First-principles data

formula  space group  functional  result
copper ruthenium oxide CuRuO4  P21/c  HSE06  maximum absolute local magnetic moment on Ru (atomic-sphere integration) 1.44 μ_B; maximum absolute local magnetic moment on Cu (atomic-sphere integration) 1.07 μ_B; maximum absolute local magnetic moment on O (atomic-sphere integration) 0.21 μ_B
sodium cadmium zirconium oxide Na3Cd2ZrO6  C2/m  HSE06  maximum absolute local magnetic moment on O (atomic-sphere integration) 0.19 μ_B
CoZnTe3O8  C2  HSE06  maximum absolute local magnetic moment on Co (atomic-sphere integration) 2.60 μ_B
Eu2BiFeO7  Imma  HSE06  maximum absolute local magnetic moment on Eu (atomic-sphere integration) 5.91 μ_B; maximum absolute local magnetic moment on Fe (atomic-sphere integration) 4.05 μ_B; maximum absolute local magnetic moment on O (atomic-sphere integration) 0.22 μ_B
RbCrH2F6  C2/c  HSE06  maximum absolute local magnetic moment on Cr (atomic-sphere integration) 2.40 μ_B
La5NiFe4O15  C2/m  HSE06  maximum absolute local magnetic moment on Fe (atomic-sphere integration) 3.97 μ_B; maximum absolute local magnetic moment on Ni (atomic-sphere integration) 1.47 μ_B
lanthanum magnesium vanadium oxide La2MgVO6  P21/c  HSE06  maximum absolute local magnetic moment on V (atomic-sphere integration) 0.77 μ_B
nickel manganese rhodium oxide Ni2MnRhO6  R3  HSE06  maximum absolute local magnetic moment on Mn (atomic-sphere integration) 2.82 μ_B; maximum absolute local magnetic moment on Ni (atomic-sphere integration) 1.65 μ_B; maximum absolute local magnetic moment on Rh (atomic-sphere integration) 0.49 μ_B